First-principles data

Crystal  System  Functional  Remark  O 1s binding energy shift in the initial-state approximation, relative to the O mean in the pristine film [eV]  O 1s binding energy shift in the initial-state approximation, relative to the same atom without the defect [eV]
amorphous InGaZnO4 (cooled at 3 K/ps)  O atom (bonded to 2 In, 1 Ga and 1 Zn; 2.70 Å from the defect) at an O vacancy (charge +2; the missing O was bonded to 2 In, 1 Ga and 1 Zn; nearest metals In at 2.0 Å, Zn at 2.1 Å, Ga at 2.3 Å, In at 2.8 Å and In at 2.8 Å)  DFT-r2SCAN  not checked against measurements; a learned potential made the glass; includes a lasting rearrangement of the glass; without the cell's charged background, about 0.2 eV higher per unit of positive charge; with the core hole its sign may differ  0.21  0.02